Simulation summary

Hf2Zr2CN3 (R-3m, #166) by r2SCAN meta-GGA -> chroma C* 51, CIELAB b* 51, lowest principal plasma energy 5.70 eV, light transmittance τv of a layer of thickness 10 nm under daylight illumination 74 %, negative of the ratio of the real to the imaginary part of the permittivity at 532 nm 2.14, R(532 nm) 70 %
Al2IrO6 (P42/mnm) by r2SCAN meta-GGA -> chroma C* 12, CIELAB lightness 74, a* (+ red, − green) -7, CIELAB b* 10, solar absorptance αs (flat surface) 62 %, light transmittance τv of a layer of thickness 10 nm under daylight illumination 40 %
V3RhN (vanadium rhodium nitride) (Pm-3m, #221) by r2SCAN meta-GGA -> chroma C* 3, CIELAB lightness 81, a* (+ red, − green) 3, CIELAB b* -1, lowest principal plasma energy 3.46 eV, intermediate-to-maximum principal plasma frequency ratio 1
Li-Cu-Al compound Li16Cu5Al11 (I-43m, #217) by r2SCAN meta-GGA -> chroma C* 52, a* (+ red, − green) 51, CIELAB b* -12, lowest principal plasma energy 5.29 eV, solar absorptance αs (flat surface) 28 %, light transmittance τv of a layer of thickness 10 nm under daylight illumination 72 %
FeCo2Si6 (iron cobalt silicide) (I4/mmm, #139) by r2SCAN meta-GGA -> chroma C* 15, CIELAB lightness 64, a* (+ red, − green) 14, CIELAB b* 6, lowest principal plasma energy 4.35 eV, intermediate-to-maximum principal plasma frequency ratio 0.90
Mn3Pt (P63/mmc) by r2SCAN meta-GGA -> chroma C* 1, CIELAB lightness 78, a* (+ red, − green) 1, CIELAB b* -1, lowest principal plasma energy 2.95 eV, intermediate-to-maximum principal plasma frequency ratio 0.73